DFT results

LaNi4Zn (P-6m2, no. 187) was studied in r²SCAN, where its CIE L* equals 81, its a* coordinate in CIELAB color space equals -1, its CIE 1976 b* coordinate equals 8 and its C* value in CIELAB color space equals 8.

Within r2SCAN+rVV10, Pa6BCl15 (Im-3m) is found to have a V/N of 28.0 Å3/atom.

Within r2SCAN shifted to the HSE06 gap, NaCu2F6 (C2/m, no. 12) is found to have a refractive index n (λ → ∞) of 2.22, an ε_inf of 4.93, a n(589 nm) of 1.39, a long-wavelength Δn of 1.469, a Δn(589 nm) of 0.999 and a photon energy at which the direct absorption coefficient reaches 1 μm⁻¹ of 1.01 eV.

Within r²SCAN, W4MoCr5 (P4/mmm) is found to have a V/N of 13.6 Å3/atom.

Au6Zn5 (Immm, no. 71) was studied in r²SCAN, where its product of resistivity and electron mean free path along the least favourable axis equals 12.3 ×10⁻¹⁶ Ω m².

SrCu5Ga2 (Immm, no. 71) was studied in r²SCAN, where its unscreened free-carrier plasma energy ħω_p equals 5.68 eV, its smallest principal value of unscreened ħω_p equals 4.78 eV, its energy of the lowest-lying plasmon equals 12.91 eV, its negative of the ratio of the real to the imaginary part of the permittivity at 633 nm equals 2.1, its solar absorptivity of the opaque material equals 25 % and its VLT (10 nm film) equals 41 %.

Within r2SCAN+rVV10, C5H6N2OS (P21/c, no. 14) is found to have a dE_g/dP of -88.4 meV/GPa, a calculated derivative of the band gap with respect to ln V of 1.29 eV, a calculated rate of change of the minimum vertical gap with the natural logarithm of volume of 0.74 eV and a B of 14.6 GPa.

Within r²SCAN, Hf3NiAl2C (Fd-3m, no. 227) is found to have a formation enthalpy of -0.77 eV/atom.

Rb2KBiF6 (Fm-3m, no. 225) was studied in r²SCAN, where its Rb 4p orbital occupancy per atom equals 6.0, its Rb 4p-band center vs. VBM (occupied states) equals -9.67 eV, its K 3p orbital occupancy per atom equals 6.0, its K 3p-band center vs. VBM (occupied states) equals -10.62 eV, its Bi 6s orbital occupancy per atom equals 1.8 and its Bi 6s-band center vs. VBM (occupied states) equals -7.03 eV.

MgPd2Te (P4/mmm, no. 123) was studied in HSE06, where its calculated E_g^SOC equals 0.00 eV.

Mg2Ga4Al (I4/mmm, no. 139) was studied in r²SCAN, where its volume-normalized absorption cross section of a small nanosphere in water (400–700 nm) equals 7.1 μm²/μm³ and its volume-normalized absorption cross section of a small nanosphere in water (700–1350 nm) equals 3.0 μm²/μm³.

Ba3Zn2Sb4 (C2/m, no. 12) was studied in r2SCAN+rVV10, where its volume-normalized absorption cross section of a small nanosphere in water (400–700 nm) equals 8.2 μm²/μm³ and its volume-normalized absorption cross section of a small nanosphere in water (700–1350 nm) equals 1.5 μm²/μm³.

Within r2SCAN+SOC, α-tricalcium dinitride is found to have a spin splitting of the valence band of 0.00 meV, a valence-band linear Rashba/Dresselhaus spin-splitting coefficient of 0.00 eV Å, a spin splitting Δ_CB of 0.00 meV and a conduction band spin splitting parameter α_c of 0.00 eV Å.

Within r²SCAN, Au5AlSn (C2/c, no. 15) is found to have an Au 5d orbital occupancy per atom of 9.7, an occupied Au 5d band centre relative to E_F of -4.70 eV, an Al 3p orbital occupancy per atom of 2.2, an occupied Al 3p band centre relative to E_F of -4.17 eV, a Sn 5s orbital occupancy per atom of 1.6 and an occupied Sn 5s band centre relative to E_F of -7.35 eV.

LiLaS2 (P21/c, no. 14) was studied in r²SCAN, where its V/N equals 22.0 Å3/atom.

Within r²SCAN, La2Co4Ge3P (P4mm) is found to have a B_0 of 110 GPa.